lithium barium mercury antimonide Li₂BaHgSb₂ (P3m1)
functional: PBEsol, Reuss's bound at 300 K
PBEsol-calculated K_Reuss at 300 K: 36 GPa

lutetium gold silicide LuAu₂Si₂ (I4/mmm)
functional: PBEsol, Reuss's bound at 300 K
PBEsol-calculated K_Reuss at 300 K: 121 GPa

tantalum nitride Ta₄N₅ (I4/m)
functional: PBEsol, Reuss's bound at 300 K
PBEsol-calculated K_Reuss at 300 K: 301.5 GPa

yttrium magnesium rhodium germanide Y₄MgRh₆Ge₆ (Im3̄m)
functional: PBEsol, Reuss's bound at 300 K
PBEsol-calculated K_Reuss at 300 K: 118.2 GPa

samarium cadmium germanide Sm₂CdGe₂ (P4/mbm)
functional: PBEsol, Reuss's bound at 300 K
PBEsol-calculated K_Reuss at 300 K: 75.7 GPa

ThRhSi3 (I4mm)
functional: PBEsol, Reuss's bound at 300 K
PBEsol-calculated K_Reuss at 300 K: 141.1 GPa

potassium barium phosphide K₄BaP₂ (R3m)
functional: PBEsol, Reuss's bound at 300 K
PBEsol-calculated K_Reuss at 300 K: 18 GPa

intermetallic Tm₄IrHg₃ (P4/mmm)
functional: PBEsol, Reuss's bound at 300 K
PBEsol-calculated K_Reuss at 300 K: 89.2 GPa

yttrium silicide YSi (Pnma)
functional: PBEsol, Reuss's bound at 300 K
PBEsol-calculated K_Reuss at 300 K: 74.2 GPa

intermetallic Dy₃Hg₂CdSn₂ (Cmcm)
functional: PBEsol, Reuss's bound at 300 K
PBEsol-calculated K_Reuss at 300 K: 69.7 GPa

intermetallic HoAg₂Al (Fm3̄m)
functional: PBEsol, Reuss's bound at 300 K
PBEsol-calculated K_Reuss at 300 K: 91.7 GPa